Task: estimate the HISS result for As at the Hf position in monoclinic hafnium oxide (P21/c, #14) (spin-polarized, total moment 1 μB at charge state 0 and 0 μB at charge state -1) (remark: one charge is never the lowest (negative U); such values missed their lab check).
Answer: emission width at 0 K (electron capture at charge 0) 0.65 eV

Task: estimate the HISS result for a vacancy of Si next to a vacancy of Si in diamond cubic Si (Fd-3m) (net spin 1 μB at charge +1 and 0 μB at charge 0) (remark: may be a broken-symmetry spin state; such values missed their lab check).
Answer: emission width at 0 K (electron capture at charge +1) 0.13 eV and emission width at 0 K (hole capture at charge 0) 0.07 eV

Task: estimate the r²SCAN result for Re at the Ga position in α-gallium nitride (spin-polarized, total moment 0 μB at charge state +4 and 1 μB at charge state +3) (remark: an unsure charge correction; one charge would lose its carrier to a band; such values missed their lab check).
Answer: emission width at 0 K (electron capture at charge +4) 0.42 eV

Q: What does DD-r2SCAN give for Mg on Si's site in 4H-SiC (P63mc) (on the quasi-cubic site of Si, net spin 2 μB at charge 0 and 1 μB at charge -1) (remark: such values missed their lab check)?
A: The emission width at 0 K (hole capture at charge -1) is 0.33 eV.

Task: estimate the HISS result for Sb at the Si position in β-silicon nitride (P63/m, #176) (spin-polarized, total moment 0 μB at charge state -1 and 1 μB at charge state -2) (remark: it has rearranged away from the named sites; such values missed their lab check).
Answer: emission width at 0 K (hole capture at charge -2) 0.58 eV

Task: estimate the DD-r2SCAN result for a N interstitial in quartz (silica) (P3221, #154) (spin-polarized, total moment 0 μB at charge state +1 and 1 μB at charge state 0) (remark: a lower electronic state was found; such values missed their lab check).
Answer: emission width at 0 K (electron capture at charge +1) 0.83 eV and emission width at 0 K (hole capture at charge 0) 0.83 eV